{"compound": "MgGe2O5", "space_group": "P-1, triclinic", "method": "r²SCAN", "u_rms(O) along a at 298 K [Å]": 0.068, "rms displacement of O along the b axis at 298 K [Å]": 0.071, "298 K rms displacement ⟨u_c²⟩^(1/2) of oxygen atoms [Å]": 0.072}
{"compound": "BaYCo2O5", "space_group": "P1", "method": "r2SCAN+U", "u_rms(Ba) along a at 298 K [Å]": 0.100, "rms displacement of Ba along the b axis at 298 K [Å]": 0.081, "298 K rms displacement ⟨u_c²⟩^(1/2) of barium atoms [Å]": 0.082, "u_rms(Y) along a at 298 K [Å]": 0.074, "rms displacement of Y along the b axis at 298 K [Å]": 0.070, "298 K rms displacement ⟨u_c²⟩^(1/2) of yttrium atoms [Å]": 0.071}
{"compound": "AgHg2AlTe4 (silver mercury aluminum telluride)", "space_group": "I-42m, tetragonal", "method": "r2SCAN+rVV10", "298 K rms displacement ⟨u_c²⟩^(1/2) of tellurium atoms [Å]": 0.140, "rms vibrational amplitude of tellurium in a direction perpendicular to c at 298 K [Å]": 0.140}
{"compound": "Zr4Zn2O", "space_group": "C2/m", "method": "r²SCAN", "u_rms(O) along a at 298 K [Å]": 0.073, "rms displacement of O along the b axis at 298 K [Å]": 0.069, "298 K rms displacement ⟨u_c²⟩^(1/2) of oxygen atoms [Å]": 0.082}
{"compound": "Zn2GeTe4", "space_group": "I-42m, tetragonal", "method": "r2SCAN+rVV10", "298 K rms displacement ⟨u_c²⟩^(1/2) of zinc atoms [Å]": 0.126, "rms vibrational amplitude of zinc in a direction perpendicular to c at 298 K [Å]": 0.125, "298 K rms displacement ⟨u_c²⟩^(1/2) of germanium atoms [Å]": 0.099, "rms vibrational amplitude of germanium in a direction perpendicular to c at 298 K [Å]": 0.118, "298 K rms displacement ⟨u_c²⟩^(1/2) of tellurium atoms [Å]": 0.114, "rms vibrational amplitude of tellurium in a direction perpendicular to c at 298 K [Å]": 0.113}
{"compound": "U3O8(OH)2", "space_group": "P-1, triclinic", "method": "r²SCAN", "u_rms(H) along a at 298 K [Å]": 0.154, "rms displacement of H along the b axis at 298 K [Å]": 0.276, "298 K rms displacement ⟨u_c²⟩^(1/2) of hydrogen atoms [Å]": 0.171}
{"compound": "Ca5Si2N6", "space_group": "C2/m", "method": "r²SCAN", "u_rms(Ca) along a at 298 K [Å]": 0.097, "rms displacement of Ca along the b axis at 298 K [Å]": 0.099, "298 K rms displacement ⟨u_c²⟩^(1/2) of calcium atoms [Å]": 0.088, "u_rms(Si) along a at 298 K [Å]": 0.067, "rms displacement of Si along the b axis at 298 K [Å]": 0.070, "298 K rms displacement ⟨u_c²⟩^(1/2) of silicon atoms [Å]": 0.066}
{"compound": "CsGdHgSe3", "space_group": "Cmcm", "method": "r2SCAN+rVV10", "u_rms(Hg) along a at 298 K [Å]": 0.140, "rms displacement of Hg along the b axis at 298 K [Å]": 0.165, "298 K rms displacement ⟨u_c²⟩^(1/2) of mercury atoms [Å]": 0.108, "u_rms(Se) along a at 298 K [Å]": 0.110, "rms displacement of Se along the b axis at 298 K [Å]": 0.119, "298 K rms displacement ⟨u_c²⟩^(1/2) of selenium atoms [Å]": 0.108}